Calculated properties

## amorphous InGaZnO4 of low density (4.75 g/cm³), Zn atom (bonded to 4 O and 1 H; to 4 O without the defect; 2.15 Å from the defect) at an O vacancy holding one H (charge -1; as H on metal; the missing O was bonded to 3 In; nearest metals In at 1.6 Å, In at 1.9 Å, In at 2.1 Å, Zn at 3.0 Å and Zn at 3.3 Å)
r2SCAN meta-GGA results
remark: such values missed their lab check; a learned potential made the glass; it may ionize in a larger cell; metals trap two of the electrons, and in HSE06 such forms are almost never as stable as charge +1
⁶⁷Zn quadrupole coupling C_Q (eQV_zz/h): -17.7 MHz
quadrupolar asymmetry: 0.20

## amorphous InGaZnO_x (In/Ga/Zn molar ratio 5/1/6), Zn atom (bonded to 4 O and 1 H; to 5 O without the defect; 1.90 Å from the defect) at an O vacancy holding one H (charge +1; as H on metal; the missing O was bonded to 2 In and 2 Zn; nearest metals Zn at 2.0 Å, In at 2.3 Å, Zn at 2.4 Å, In at 2.5 Å and Zn at 2.9 Å)
LAK on r²SCAN geometries results
remark: such values missed their lab check; a learned potential made the glass
⁶⁷Zn quadrupole coupling C_Q (eQV_zz/h): 22.0 MHz